Calculated properties

Crystal & Space group & Method & Result & measured \\
\hline
Ba3SnN & P4/mmm & r²SCAN & calculated density 5.32 g/cm3; cohesive energy 3.52 eV atom⁻¹; Fermi-level density of states 0.673 per eV per atom & - \\
Na2TlBi & Fm-3m & r²SCAN+rVV10 & calculated density 7.01 g/cm3; formation energy ΔEcp relative to the most competing phases -28 meV atom⁻¹; cohesive energy 2.16 eV atom⁻¹ & - \\
NaBeN & P63/mmc & r²SCAN & calculated density 2.54 g/cm3; formation energy ΔEcp relative to the most competing phases 77 meV atom⁻¹ & - \\
K3VS4 & Pnma & r²SCAN+rVV10 & calculated density 2.29 g/cm3; formation energy ΔEcp relative to the most competing phases -75 meV atom⁻¹; cohesive energy 3.89 eV atom⁻¹ & - \\
LaSeF & P63/mmc & r²SCAN & calculated density 6.18 g/cm3; formation energy ΔEcp relative to the most competing phases -19 meV atom⁻¹; cohesive energy 5.79 eV atom⁻¹ & - \\
Sr2NiN2 & I4/mmm & r²SCAN & calculated density 4.79 g/cm3; formation energy ΔEcp relative to the most competing phases -74 meV atom⁻¹; cohesive energy 4.29 eV atom⁻¹ & - \\
YIr3GaSi & C2/m & GGA-PBEsol & calculated density 12.95 g/cm3; Fermi-level density of states 0.43 per eV per atom & - \\
MgAl2Te4 & R-3m & r²SCAN+rVV10 & calculated density 4.51 g/cm3; formation energy ΔEcp relative to the most competing phases 33 meV atom⁻¹; cohesive energy 3.42 eV atom⁻¹ & - \\
Th2O2Te & I4/mmm & GGA-PBEsol & calculated density 10.33 g/cm3; Fermi-level density of states 0.67 per eV per atom & - \\
FrAcHf2O6 & Pmn21 & r²SCAN & calculated density 10.09 g/cm3; formation energy ΔEcp relative to the most competing phases 117 meV atom⁻¹ & - \\
Mg3In2N & R-3m & r²SCAN & calculated density 4.66 g/cm3; formation energy ΔEcp relative to the most competing phases 47 meV atom⁻¹; cohesive energy 2.86 eV atom⁻¹; Fermi-level density of states 0.18 per eV per atom & - \\
La4Ge3 & I-43d & r²SCAN+rVV10 & calculated density 6.30 g/cm3; formation energy ΔEcp relative to the most competing phases -48 meV atom⁻¹; cohesive energy 5.14 eV atom⁻¹; Fermi-level density of states 0.03 per eV per atom & - \\
Cr2Se2IBr & Ama2 & r²SCAN+rVV10 & calculated density 5.28 g/cm3; cohesive energy 3.46 eV atom⁻¹ & - \\
rhombohedral NaAsF6 & - & r²SCAN & calculated density 3.24 g/cm3; formation energy ΔEcp relative to the most competing phases -184 meV atom⁻¹; cohesive energy 3.74 eV atom⁻¹ & - \\
Na2CdPb & F-43m & r²SCAN & calculated density 6.07 g/cm3; formation energy ΔEcp relative to the most competing phases 7 meV atom⁻¹; cohesive energy 1.74 eV atom⁻¹; Fermi-level density of states 0.10 per eV per atom & - \\
Ca2IrH6 & P-3m1 & r²SCAN & calculated density 4.79 g/cm3; cohesive energy 3.39 eV atom⁻¹; Fermi-level density of states 0.23 per eV per atom & - \\
Sc2TcAl & Fm-3m & r²SCAN+rVV10 & calculated density 5.00 g/cm3; formation energy ΔEcp relative to the most competing phases 33 meV atom⁻¹; cohesive energy 5.09 eV atom⁻¹; Fermi-level density of states 0.49 per eV per atom & - \\
HoOBr & P4/nmm & r²SCAN+D4 & calculated density 7.17 g/cm3; formation energy ΔEcp relative to the most competing phases -100 meV atom⁻¹ & - \\
Li3TmZn5 & P-3m1 & r²SCAN & calculated density 6.01 g/cm3; formation energy ΔEcp relative to the most competing phases 20 meV atom⁻¹; Fermi-level density of states 0.38 per eV per atom & - \\
Sr6CaH12Br2 & P-6 & GGA-PBEsol & calculated density 3.75 g/cm3 & - \\
LaSBr & P-62m & r²SCAN & calculated density 5.31 g/cm3; formation energy ΔEcp relative to the most competing phases 110 meV atom⁻¹; cohesive energy 5.08 eV atom⁻¹ & LaSBr (CeSI type, orthorhombic, Pbca): density 4.72 g/cm³ (X-ray density) \\
ScMgCuAsP & P3m1 & r²SCAN & calculated density 4.38 g/cm3; cohesive energy 4.07 eV atom⁻¹ & - \\
La2Mg & P-62m & r²SCAN & calculated density 5.09 g/cm3; cohesive energy 3.23 eV atom⁻¹; Fermi-level density of states 0.984 per eV per atom & - \\
Ti2Be & I4/mcm & r²SCAN & calculated density 4.13 g/cm3; formation energy ΔEcp relative to the most competing phases 48 meV atom⁻¹; cohesive energy 4.47 eV atom⁻¹; Fermi-level density of states 0.46 per eV per atom & - \\
Sr2BiInO6 & R-3 & rev-vdW-DF2 & calculated density 6.82 g/cm3; formation energy ΔEcp relative to the most competing phases 20 meV atom⁻¹ & - \\
CsSnI2Cl & Pnma & r²SCAN+rVV10 & calculated density 4.36 g/cm3; formation energy ΔEcp relative to the most competing phases 22 meV atom⁻¹; cohesive energy 2.96 eV atom⁻¹ & - \\
CaYPtZn & F-43m & GGA-PBEsol & calculated density 7.70 g/cm3; Fermi-level density of states 0.63 per eV per atom & - \\
YB3O6 & Pbcn & r²SCAN+rVV10 & calculated density 3.75 g/cm3; formation energy ΔEcp relative to the most competing phases 2 meV atom⁻¹; cohesive energy 7.01 eV atom⁻¹ & - \\
Pt2SiP & Pmn21 & r²SCAN & calculated density 11.40 g/cm3; formation energy ΔEcp relative to the most competing phases 293 meV atom⁻¹; Fermi-level density of states 0.32 per eV per atom & - \\
InSbTe3 & P21/m & r²SCAN+rVV10 & calculated density 6.40 g/cm3; cohesive energy 2.85 eV atom⁻¹; Fermi-level density of states 0.042 per eV per atom & - \\
LaAuO3 & Pnma & r²SCAN & calculated density 8.61 g/cm3; formation energy ΔEcp relative to the most competing phases 96 meV atom⁻¹; cohesive energy 5.17 eV atom⁻¹ & - \\
3R-Nb2CS2 & - & r²SCAN+rVV10 & calculated density 5.44 g/cm3; formation energy ΔEcp relative to the most competing phases 36 meV atom⁻¹; cohesive energy 6.53 eV atom⁻¹; Fermi-level density of states 0.31 per eV per atom & - \\